Hf₃PdNi₂Al₃ [P6̄2m, no. 189], (101̄0) slab, thickness t = 6.0 Å by r2SCAN => surface energy 2.42 J/m²